First-principles data

Rb3SbTe4 (No. 62) by r²SCAN+rVV10 → crystal density 4.27 g/cm3, cohesive energy per atom 2.72 eV atom⁻¹
LiMg15Ge16Sb31S (P1) by HSEsol → ΔHf -0.1 eV atom⁻¹